First-principles data

[r2SCAN meta-GGA] ordered PbZr0.5Ti0.5O3 [I4/m]: volume per atom = 13 Å³/atom
[DFT (PBE)] K2PtF6 [P-3m1], (10-10) surface, 5.1 Å film: electron affinity (EA) = 3.1 eV
[r2SCAN meta-GGA] α-quartz SiO2 [P3221], (0001) surface, 12.7 Å film: specific surface energy = 2.6 J/m2 [lab value: SiO2 (quartz, P3121): mean surface energy 0.78 J/m² (powder)]
[DFT (PBEsol)] GaAlSe3(010) surface [Cm], 7.6 Å film: electron affinity (EA) = 4.4 eV
[r2SCAN meta-GGA] KCu3S2(100) surface [C2/m], 13.2 Å film (remark: doubtful: it includes the strain energy of another functional's geometry): specific surface energy = 0.5 J/m2
[r2SCAN meta-GGA] TiTa3Al2C2 [P3m1], boron dopant on a carbon site (next to 6 Ta), 1 in 8: substitutional energy = 0.3 eV
[HSEsol] InGaAlAs3 [P3m1], (11-20) surface, 4.1 Å film: electron affinity (EA) = 3.5 eV
[DFT (PBE)] ScVMnCo(110) surface [P4mm], 6.2 Å film (remark: doubtful): average DOS within approximately ±0.2 eV of the Fermi level = 1.285 states/eV per atom
[DFT (PBEsol)] SrCdGeTe4, film with its surfaces parallel to the (100) planes, about 13 Å thick (on the ordered crystal's own axes), with Se for the outermost Te: VBM depth below vacuum = 5.4 eV
[DFT (PBE)] ordered Ge0.5Si2.5C [Pmm2], neutral silicon vacancy defect (site 5 of 5), 32-atom cell, from the pure elements: defect formation energy = 2.8 eV
[EAM (force field)] Ag3Al4 [R3m] (remark: doubtful: it relaxed to a cell whose proportions differ from the given one's by over 8%): minimum optical phonon frequency ω_min at the Γ point (imaginary modes negative) = 34.04 cm⁻¹
[PBE+D3] ordered Bi2Se0.5Te2.5 [P2/m], two-dimensional structure, 2 layers: VBM depth below vacuum = 4.9 eV